Within HSE06-D3//r²SCAN+rVV10, EtSH adsorbed on bare Si(100), with buckled dimers (p(2×2)) (coverage 0.85 per nm², reacted: split into C2H5S (on Si) and H (on Si), 1 S-H bond opened) (remark: the same calculation in r2SCAN+rVV10 missed its lab check; other products may be lower) is found to have a reactive adsorption energy from the gas (negative if exothermic) of -2.78 eV.
CO2 adsorbed on amorphous HfO2 with 6.7 OH per nm² (coverage 0.84 per nm², reacted: CHO3 (with OH from the surface, on Hf)) was studied in RPBE-D3//r²SCAN+rVV10 (remark: not checked against measurements; one small patch, and a learned potential made the glass; other products may be lower), where its reactive adsorption energy from the gas (negative if exothermic) equals -0.13 eV.
atomic N adsorbed on α-cristobalite SiO2(101) with 4.9 single silanols per nm² (coverage 0.61 per nm², reacted: NH (with H from the surface, on O)) was studied in r²SCAN+rVV10 (remark: this method missed its lab check; other products may be lower), where its reactive adsorption energy from the gas (negative if exothermic) equals -1.73 eV.